DFT results

rev-vdW-DF2 predicts that the band of the antisymmetric Si-O stretch of O bonded to two Si (one mode per cell) at the reacting site after the step SiMe3(NMe2) → SiMe3* + NMe2* on bare α-quartz SiO<sub>2</sub>(0001), closed by siloxane bridges (1.4 nm² supercell) (remark: the product may have lower forms) has a ⟨d⟩ of the stretching bonds of 1.620 angstrom.

rev-vdW-DF2 predicts that the band of the symmetric N-H stretch of weakly hydrogen-bonded NH2 bonded to Si (one mode per cell) at the reacting site after the step N-H* + SiMe3(NMe2) → N-SiMe3* + HNMe2 on Si<sub>3</sub>N<sub>4</sub> (amorphous, surface NH<sub>2</sub>: 4.3 nm⁻², surface NH: 4.3 nm⁻²) (1.2 nm² supercell) (remark: one small patch, and a learned potential made the glass; the product may have lower forms) has a ⟨d⟩ of the stretching bonds of 1.028 angstrom.

r2SCAN+rVV10 predicts that the band of the symmetric C-H stretch of CH3 bonded to N (one mode per cell) at the reacting site after the step SiMe3(NMe2) → SiMe3* + NMe2* on Ru(0001) with hcp-site O at one-quarter-monolayer coverage in a (2×2) arrangement (1.0 nm² supercell) (remark: the product may have lower forms) has a ⟨d⟩ of the stretching bonds of 1.097 angstrom and an axial component of the bond's Cartesian interatomic force constant of 28.5 eV/Å².

rev-vdW-DF2 predicts that the band of the Si-H stretch of SiH bonded to three Si (one mode per cell) beside the reacting site before the step SiH2Cl2(g) → SiHCl2* + H* (at two bonded surface atoms (bare Ge and bare Ge)) on Si(110) covered with hydrogen except at the reacting site (1.3 nm² supercell) has a ⟨d⟩ of the stretching bonds of 1.509 angstrom.

DFT-PBEsol gives the band of the C-O stretch of O bonded to C and two Mo (the higher in wavenumber of 2 such; one mode per cell) at the reacting site after the step CoCp(CO)2 → Co(C5H5)(CO)* + CO* on clean Mo(110) surface (1.1 nm² supercell) (remark: the product may have lower forms) a ⟨d⟩ of the stretching bonds of 1.283 angstrom.

r2SCAN+rVV10 gives the band of the Ta-O stretch of O bonded to Hf and Ta (one mode per cell) at the reacting site after the step O-H* + TaCl5 → O-TaCl4* + HCl on hydroxylated (-111) surface of monoclinic HfO<sub>2</sub> with 2.3 terminal OH/nm² and 2.3 bridging OH/nm² (1.3 nm² supercell) (remark: the product may have lower forms) a ⟨d⟩ of the stretching bonds of 1.815 angstrom and an axial component of the bond's Cartesian interatomic force constant of 30.3 eV/Å².